compound, symmetry, system, theory, remark, ionization energy [eV], lab value
Sn3S4Se2, R3, "2D form, 2 layers", HSE06+D3, doubtful, 6.74, -
(11-20)-oriented Al2Ga3P4Sb surface, R3m, 3.9 Å film, LDA, -, 5.70, -
(11-20)-oriented LuCsTe2 surface, R-3m, 6.6 Å film, r²SCAN+SOC, -, 3.96, -
(010)-oriented Zn3CdS3Se surface, Cm, 3.9 Å film, r²SCAN, -, 6.44, -
(010)-oriented Al2GaP3 surface, Cmc21, 10.0 Å film, rMGGAC, "doubtful: the run may have ended in a false, metastable or unconverged electronic or spin state", 6.06, -
LiSnBr3, R3c, "(11-20) surface, 14.4 Å film", HSE06, -, 6.85, -
(11-20)-oriented ZrSnBr6 surface, R-3, 13.6 Å film, PBEsol, "doubtful: the cells may differ in a second way, such as a distortion that only some of them made, so their differences needn't come from the stated change", 6.72, -
(11-20)-oriented Al3GaAs2Sb2 surface, P3m1, 8.3 Å film, MS1, -, 5.29, -
(11-20)-oriented Pb2STe surface, R3m, 6.4 Å film, MS0, -, 4.79, -
CsAgTeS3, P21/c, "(001) surface, 4.1 Å film", HISS+SOC, -, 5.21, -
Bi3GaO6, P21/c, "(001) surface, 4.1 Å film", HSE06, doubtful: the cell's symmetry or starting geometry may have kept it from a lower structure, 5.34, -
ZrSe2I2, -, "P dopant on a Se site (site 1 of 2) in a sheet, 1 in 12", r²SCAN, -, 5.62, -
SnS, Cmc21, "sheet, 5 layers", OFR2, -, 4.57, "SnS (Pnma): ionisation energy 4.71 eV (single crystal, 300 K, XPS)"
(110)-oriented BiCuBa surface, I41md, 8.3 Å film, HSE06, -, 3.75, -
(100)-oriented K2SbBr5 surface, C2, 11.8 Å film, HISS, -, 6.89, -
(100)-oriented MgRb2Cl2Br2 surface, I4/mmm, 12.5 Å film, optPBE-vdW, -, 5.89, -
(100)-oriented SiSn surface, C2, "3.8 Å film, hydrogen-capped", vdW-DF3-opt1, -, 5.93, -
(010)-oriented Mg2CaS3 surface, Immm, 8.1 Å film, LDA, -, 5.45, -
(11-20)-oriented TlCsTe surface, P3m1, 14.9 Å film, r²SCAN+SOC, -, 3.00, -
GaAl2B2As5, R3m, "(11-20) surface, 3.8 Å film", r²SCAN, -, 5.63, -
AgAt, F-43m, "(110) surface, 9.4 Å film", r²SCAN, -, 5.62, -
(001)-oriented PbSr2 surface, Pnma, 20.2 Å film, HSE06, -, 2.63, -
LaHCl2, R3m, "2D form, 2 layers", r²SCAN+D3(BJ)-ATM+SOC, -, 7.91, -
(110)-oriented Sr2P2O7 surface, C2/m, 11.4 Å film, PBEsol, -, 5.62, -